Calculated properties

Q: What does DFT-PBEsol give for In/Sb co-substituted anatase TiO2 with 4 In and 4 Sb on the Ti sublattice per 8 f.u. (relaxed to zero stress, lowest-energy configuration sampled) (remark: the same calculation in r2SCAN+rVV10 missed its lab check; these methods wrongly put other TiO2 phases below rutile)?
A: The energy relative to rutile is 190.8 meV per formula unit.

Q: What does DFT (LDA) give for α-PbO2-type TiO2 with 4 Mg and 8 Ta both substituting for Ti per 12 formula units (relaxed to zero stress, lowest-energy configuration sampled) (remark: the same calculation in r2SCAN+rVV10 missed its lab check; these methods wrongly put other TiO2 phases below rutile; the α-PbO2-type cell's phonons weren't tested)?
A: The energy relative to rutile is 29.9 meV per formula unit.

Q: What does HSE06 on r²SCAN+rVV10 geometries give for anatase TiO2 co-doped with 1 Lu substituting for Ti and 1 interstitial H per 8 formula units (relaxed to zero stress, lowest-energy configuration sampled) (remark: the same calculation in r2SCAN+rVV10 missed its lab check; these methods wrongly put other TiO2 phases below rutile)?
A: The energy relative to rutile is -64.5 meV per formula unit.

Q: What does r²SCAN+rVV10 give for anatase TiO2 with 3 Ce for Ti in 8 formula units (one quasi-random cell, stress-free) (remark: this method missed its lab check; the anatase cell is probably only metastable; the anatase cell is partly reconstructed; functionals give different forms of the anatase cell; these methods wrongly put other TiO2 phases below rutile)?
A: The energy relative to rutile is -187.6 meV per formula unit.

Task: estimate the DFT-PBEsol result for baddeleyite-type TiO2 with 2 Hf for Ti in 8 formula units (one quasi-random realization, no residual stress) (remark: not checked against measurements; these methods wrongly put other TiO2 phases below rutile; the baddeleyite-type cell's phonons weren't tested).
Answer: energy relative to rutile -18.6 meV per formula unit

Task: estimate the r²SCAN+rVV10 result for Zr-doped brookite TiO2 (1 Zr on Ti sites per 16 f.u.) (vanishing stress tensor) (remark: this method missed its lab check; these methods wrongly put other TiO2 phases below rutile; the brookite cell's phonons weren't tested).
Answer: energy relative to rutile -18.8 meV per formula unit

Task: estimate the r²SCAN+rVV10 result for Mg-substituted anatase TiO2 with 1 Mg on the Ti sublattice and 1 vacancy on the O sublattice per 8 f.u. (relaxed to zero stress, lowest-energy configuration sampled) (remark: this method missed its lab check; the anatase cell is probably only metastable; these methods wrongly put other TiO2 phases below rutile).
Answer: energy relative to rutile 5.4 meV per formula unit

Q: What does r²SCAN+rVV10 give for α-PbO2-type TiO2 with 2 In and 2 Sb both substituting for Ti per 8 formula units (relaxed to zero stress, lowest-energy configuration sampled) (remark: this method missed its lab check; these methods wrongly put other TiO2 phases below rutile; the α-PbO2-type cell's phonons weren't tested)?
A: The energy relative to rutile is -63.4 meV per formula unit.

Q: What does DFT-PBEsol give for Zr-doped brookite TiO2 (1 Zr on Ti sites per 8 f.u.) (vanishing stress tensor) (remark: the same calculation in r2SCAN+rVV10 missed its lab check; these methods wrongly put other TiO2 phases below rutile; the brookite cell's phonons weren't tested)?
A: The energy relative to rutile is -48.9 meV per formula unit.

Q: What does HSE06 on r²SCAN+rVV10 geometries give for α-PbO2-type TiO2 with 2 Sr for Ti and 2 O vacancies in 8 formula units (relaxed to zero stress, lowest-energy configuration sampled) (remark: the same calculation in r2SCAN+rVV10 missed its lab check; the rutile cell is probably only metastable; the rutile cell is partly reconstructed; functionals give different forms of the rutile cell; the α-PbO2-type cell is probably only metastable; the α-PbO2-type cell is partly reconstructed; these methods wrongly put other TiO2 phases below rutile; the α-PbO2-type cell's phonons weren't tested)?
A: The energy relative to rutile is 74.6 meV per formula unit.

Q: What does r²SCAN+rVV10 give for defective anatase TiO2 (16 f.u. cell, 4 Ti → Ta, 1 Ti vacancy) (relaxed to zero stress, lowest-energy configuration sampled) (remark: this method missed its lab check; the rutile cell can't hold a distortion that may lower it; these methods wrongly put other TiO2 phases below rutile)?
A: The energy relative to rutile is 21.9 meV per formula unit.

Q: What does DFT (LDA) give for α-PbO2-type TiO2 with 1 Y and 1 Sb both substituting for Ti per 8 formula units (relaxed to zero stress, lowest-energy configuration sampled) (remark: the same calculation in r2SCAN+rVV10 missed its lab check; these methods wrongly put other TiO2 phases below rutile; the α-PbO2-type cell's phonons weren't tested)?
A: The energy relative to rutile is -73.7 meV per formula unit.

Task: estimate the DFT-PBEsol result for brookite TiO2 with 4 Ga for Ti and 2 O vacancies in 8 formula units (relaxed to zero stress, lowest-energy configuration sampled) (remark: the same calculation in r2SCAN+rVV10 missed its lab check; the rutile cell is probably only metastable; these methods wrongly put other TiO2 phases below rutile; the brookite cell's phonons weren't tested).
Answer: energy relative to rutile -133.3 meV per formula unit

Q: What does DFT (LDA) give for anatase-phase TiO2 with 2 Ti replaced by Y and 2 O replaced by F in a cell of 8 formula units (relaxed to zero stress, lowest-energy configuration sampled) (remark: the same calculation in r2SCAN+rVV10 missed its lab check; the rutile cell is partly reconstructed; the anatase cell is partly reconstructed; these methods wrongly put other TiO2 phases below rutile)?
A: The energy relative to rutile is -140.6 meV per formula unit.

Task: estimate the DFT (LDA) result for TiO2 in the anatase structure with Ti-site substitution of 6 Hf per 8 f.u. (one quasi-random realization, no residual stress) (remark: the same calculation in r2SCAN+rVV10 missed its lab check; these methods wrongly put other TiO2 phases below rutile).
Answer: energy relative to rutile -27.3 meV per formula unit

Task: estimate the r²SCAN+rVV10 result for α-PbO2-type TiO2 with 1 Y and 1 V both substituting for Ti per 8 formula units (relaxed to zero stress, lowest-energy configuration sampled) (remark: this method missed its lab check; functionals give different forms of the rutile cell; the α-PbO2-type cell is partly reconstructed; these methods wrongly put other TiO2 phases below rutile; the α-PbO2-type cell's phonons weren't tested).
Answer: energy relative to rutile -74.2 meV per formula unit

Q: What does HSE06 on r²SCAN+rVV10 geometries give for an α-PbO2-type TiO2 supercell (8 formula units) containing 1 B_Ti and 1 F_O substitutional defects (relaxed to zero stress, lowest-energy configuration sampled) (remark: the same calculation in r2SCAN+rVV10 missed its lab check; these methods wrongly put other TiO2 phases below rutile; the α-PbO2-type cell's phonons weren't tested)?
A: The energy relative to rutile is 22.8 meV per formula unit.

Q: What does r²SCAN+rVV10 give for Ba-substituted, oxygen-deficient TiO2 (α-PbO2 type, 1 Ti replaced and 1 O removed per 16 f.u.) (relaxed to zero stress, lowest-energy configuration sampled) (remark: this method missed its lab check; the rutile cell is partly reconstructed; the rutile cell can't hold a distortion that may lower it; the α-PbO2-type cell is partly reconstructed; these methods wrongly put other TiO2 phases below rutile; the α-PbO2-type cell's phonons weren't tested)?
A: The energy relative to rutile is -48.6 meV per formula unit.

Q: What does HSE06 on r²SCAN+rVV10 geometries give for an α-PbO2-type TiO2 supercell (8 formula units) containing 1 La_Ti and 1 F_O substitutional defects (relaxed to zero stress, lowest-energy configuration sampled) (remark: the same calculation in r2SCAN+rVV10 missed its lab check; the rutile cell is partly reconstructed; the α-PbO2-type cell is partly reconstructed; these methods wrongly put other TiO2 phases below rutile; the α-PbO2-type cell's phonons weren't tested)?
A: The energy relative to rutile is 48.2 meV per formula unit.

Q: What does DFT-PBEsol give for an α-PbO2-type TiO2 supercell (8 formula units) containing 2 Ta_Ti and 2 N_O substitutional defects (relaxed to zero stress, lowest-energy configuration sampled) (remark: the same calculation in r2SCAN+rVV10 missed its lab check; these methods wrongly put other TiO2 phases below rutile; the α-PbO2-type cell's phonons weren't tested)?
A: The energy relative to rutile is -23.5 meV per formula unit.

Q: What does r²SCAN+rVV10 give for anatase TiO2 with 2 Sb for Ti and 2 N for O in 8 formula units (lowest arrangement found, stress-free) (remark: this method missed its lab check; these methods wrongly put other TiO2 phases below rutile)?
A: The energy relative to rutile is 64.6 meV per formula unit.

Q: What does DFT-PBEsol give for anatase-phase TiO2 with 2 Ti replaced by V and 2 O replaced by N in a cell of 8 formula units (relaxed to zero stress, lowest-energy configuration sampled) (remark: the same calculation in r2SCAN+rVV10 missed its lab check; these methods wrongly put other TiO2 phases below rutile)?
A: The energy relative to rutile is -73.7 meV per formula unit.

Task: estimate the DFT (LDA) result for La/Sb co-substituted anatase TiO2 with 1 La and 1 Sb on the Ti sublattice per 8 f.u. (relaxed to zero stress, lowest-energy configuration sampled) (remark: the same calculation in r2SCAN+rVV10 missed its lab check; the rutile cell is partly reconstructed; functionals give different forms of the rutile cell; these methods wrongly put other TiO2 phases below rutile).
Answer: energy relative to rutile -34.3 meV per formula unit

Task: estimate the DFT (LDA) result for anatase TiO2 with 1 Ga for Ti and 1 interstitial H in 8 formula units (lowest arrangement found, stress-free) (remark: the same calculation in r2SCAN+rVV10 missed its lab check; these methods wrongly put other TiO2 phases below rutile).
Answer: energy relative to rutile 8.4 meV per formula unit

Task: estimate the HSE06 on r²SCAN+rVV10 geometries result for α-PbO2-type TiO2 (vanishing stress tensor) (remark: the same calculation in r2SCAN+rVV10 missed its lab check; these methods wrongly put other TiO2 phases below rutile; the α-PbO2-type cell's phonons weren't tested).
Answer: energy relative to rutile -6.2 meV per formula unit